Computed values

Compound, Space group, System, Functional, Remark, Result
Ru, P63/mmc, "randomly placed Al atoms on Ru sites, 12.0 per 100 lattice sites", LDA on PBEsol geometries, -, density of states at the Fermi level 0.85 states/(eV atom)
"dissociative (e,2e) reaction of gas-phase VOBr3 leading to neutral VBr3 and the O⁺ ion", -, -, r²SCAN-D4//ωB97X-D3(BJ), not checked against measurements; the double hybrid and the other functionals disagree, thermochemical threshold energy at 0 K 19.84 eV
amorphous In2O3, -, "O atom (bonded to 4 In; 2.38 Å from the defect) at an O vacancy holding two H (charge 0; as two H on metals; the missing O was bonded to 4 In; nearest metals In at 2.0 Å, In at 2.2 Å, In at 2.3 Å, In at 2.6 Å and In at 3.7 Å)", r2SCAN meta-GGA, not checked against measurements; a learned potential made the glass; with the core hole its sign may differ, initial-state O 1s binding-energy shift (relative to its element's mean in the defect-free film) 0.04 eV; initial-state O 1s binding-energy shift (relative to the same atom without the defect) 0.10 eV
2H-aluminum nitride, -, platinum interstitial, G0W0 from r²SCAN + r²SCAN relaxation energies, "a lower state may be missing; spin-orbit coupling matters here, and is left out; less sure for a partly filled d or f shell; the host's gap may be too narrow; not converged with the cell's size; not checked against measurements", transition level above valence band (+1/0) 2.04 eV
the gas-phase silylation Pt(acac)2 + SiH4 → Pt(SiH3)(acac) + Hacac, -, "Hacac: acetylacetone (enol), acac: acetylacetonate", ωB97M-V//ωB97X-D3(BJ), -, Eckart tunneling factor at the highest transition state (100 °C) 1.1; Eckart tunneling factor at the highest transition state (200 °C) 1; Eckart tunneling factor at the highest transition state (300 °C) 1; Eckart tunneling factor at the highest transition state (400 °C) 1
0°-aligned InSe bilayer with one layer shifting laterally from AbbA BccB to AbbA CaaC registry, -, "-2% in-plane biaxial strain, sites labeled bottom to top, uppercase for anions and lowercase for cations", r²SCAN+rVV10, not checked against measurements, energy of a shear domain wall (Frenkel-Kontorova model) 0.632 eV/nm; energy of a tensile domain wall (Frenkel-Kontorova model) 1.089 eV/nm; width of a tensile domain wall (Frenkel-Kontorova model) 6.63 nm
reaction of adsorbed N(CH3)2 with adsorbed NH3 to form adsorbed HN(CH3)2 and NH2 on W(110), -, -, optB88-vdW//rev-vdW-DF2, the same calculation in rev-vdW-DF2 missed its lab check, activation barrier from the separately adsorbed reactants 0.72 eV
amorphous TiO2 with 4.1 OH/nm², -, "bis(cyclopentadienyl)ruthenium adsorbed, in-plane cell area 1.46 nm²", transition-state theory on HSE06-D3(BJ)//r²SCAN+rVV10, not checked against measurements; one patch of a glass that a learned potential made, Arrhenius activation energy of molecular desorption (250 °C) 1.12 eV; log10 of the rate constant of molecular desorption in s⁻¹ (150 °C) 3.1; log10 of the rate constant of molecular desorption in s⁻¹ (250 °C) 5.6; log10 of the rate constant of molecular desorption in s⁻¹ (350 °C) 7.3; log10 of the rate constant of molecular desorption in s⁻¹ (450 °C) 8.5
Mo substituting for Si at the coincidence interface of tetragonal MoSi2(110) with two sheets of graphene, -, "0.71 nm² per antisite atom, surface-cell ratio 4:13, rotation angle 13.9°, 2.1% and 1.8% strain applied to graphene", r²SCAN+rVV10, "not checked against measurements; an idealized interface, with no sites tried inside the graphene; the antisite atom relaxes over 1 Å off that site", segregation energy from a substitutional site in bulk MoSi2 (negative if bound) (most stable site) -3.12 eV
polar orthorhombic (Pca21) HfO2 with Mg on 3.12% of the cation sites and compensating vacancies on 1.56% of the O sites, -, "(111) film, -1% biaxial strain, Hf31MgO63 SQS cell, homogeneous polarization switching with polar and spacer layers interchanged", r²SCAN+rVV10, not checked against measurements; another path to the same state is lower, switching barrier 85.5 meV per formula unit
the aqueous cleavage of the Sc-N bond of Sc(OH)2(H2O)-NHSc(OH)2(H2O) (a cluster model of ScN) by HCl, -, "3 further explicit waters, etchant at 1 mol/L, its parts already together, a path on which the metal first binds the new group", ωB97M-V/SMD//B3LYP-D4, "this method missed its lab check; the metal has fewer neighbors than in many solids, so may react far more easily than its film; the metal may hold too few waters; ωB97M-V's barriers on metals are below measured ones; forms with a further bridge, which can be much lower, were left out", gas-phase electronic part of the Gibbs energy barrier at 25 °C 64.0 kJ/mol; continuum solvation part of the Gibbs energy barrier at 25 °C -2.3 kJ/mol; zero-point part of the Gibbs energy barrier at 25 °C -1.8 kJ/mol; thermal enthalpy part of the Gibbs energy barrier at 25 °C -5.9 kJ/mol; entropic (-TΔS) part of the Gibbs energy barrier at 25 °C 12.0 kJ/mol
the reaction Si3H8* → SiH3SiH2* + SiH3* on Si-terminated C54-TiSi2(111) precovered with 8.8 Si per nm², -, 1.36 nm² cell, RPBE//rev-vdW-DF2, "the reactant is unbound in this method, so this means little", activation barrier from the adsorbed reactant 1.05 eV